Simulation summary

ordered PdGe0.5Si0.5 [#26] by GGA-PBE => volume 16 Å³/atom